compound  symmetry  case  functional  quadrupole coupling eQVzz/h of ⁶⁹Ga [MHz]  net spin on the atom (in its Voronoi cell) [electrons]
GaN  -  Fe_Ga–P_N, charge -1, spin 2, about Cs symmetry, nucleus: Ga with 4 N at 1.91 to 1.96 Å, 3.14 Å from the atom with the most spin, mean of 2 alike  DD-PBE0 on HSE06 geometries  -12.3  0.008
β-Ga₂O₃  C2/m, no. 12  Li_Ga–Ti_Ga, charge 0, spin 1/2, on the Ga site with 4 O at a mean 1.84 Å and the Ga site with 6 O at a mean 2.00 Å, about C1 symmetry, nucleus: Ga with 4 O at 1.82 to 1.86 Å, 3.3 Å from the atom with the most spin  PBEsol on HSE06 geometries  16.4  -0.001